DFT results

| Compound | Case | Theory | Remark | Result |
|---|---|---|---|---|
| regular Si atom (as a self-trapping site) near the interface of SiO2 on the polar faces of 4H-SiC | 1.4 Å into the amorphous SiO2 from interface 1, the Si face, (0001), of 4H-SiC against SiO2, at a site bonded to 4 O, Fermi level at the VBM of 4H-SiC | r2SCAN | one site in one model; not checked against measurements | E_form in charge state q = 0, referenced to the as-built neutral configuration 0.00 eV |
| regular Ga atom (as a self-trapping site) near the interface of amorphous SiO2 on amorphous InGaZnO4 | 2.0 Å into the amorphous InGaZnO4 from interface 1, at a site bonded to 4 O, Fermi level at the VBM of amorphous InGaZnO4 | HISS | one site in one model; not checked against measurements | E_form in charge state q = 0, referenced to the as-built neutral configuration 0.00 eV |
| regular Si atom (as a self-trapping site) near the interface of HfO2/nitrided SiO2 on Si(001) | 2.3 Å into the amorphous SiO2 from interface 1, the upper (001) face of Si against SiO2, at a site bonded to 4 O, Fermi level at the VBM of Si | HISS | one site in one model; not checked against measurements | E_form in charge state q = 0, referenced to the as-built neutral configuration 0.00 eV |
| regular O atom (as a self-trapping site) near the interface of amorphous HfO2 on amorphous InGaZn4O7 | 3.6 Å into the amorphous HfO2 from interface 2, at a site bonded to 3 Hf, Fermi level at the VBM of amorphous InGaZn4O7 | HSE06 | one site in one model; not converged with the cell's size; not checked against measurements | E_form in charge state q = +2, referenced to the as-built neutral configuration -1.96 eV |